## short-circuited W(110)/Pca2_1-Hf0.5Zr0.5O2(001)/W(110) heterostructure, 8 cation planes thick, ordered alloy, epitaxially strained bcc W, ideally abrupt interfaces, single polar domain, polarization with cubic fluorite as zero, directed toward the top, extra O atom between bottom-counted cation planes 7 and 8, one per 79 Å², neutral
LDA on r²SCAN+rVV10 geometries results
remark: not checked against measurements
uncorrected formation energy of the extra O referenced to O2 at 0 K: -2.87 eV